First-principles data

| formula | symmetry | case | method | refractive index at 258 nm (for photon energies below the direct gap) | Δn at 258 nm (for hν < direct E_g) |
|---|---|---|---|---|---|
| triclinic Ba2SiB2F14 | No. 1 | gap: HSE06, wavelength: 258, thickness: 500 | r2SCAN with independent particles and HSE06's gap, at 258 nm | 1.46 | 0.012 |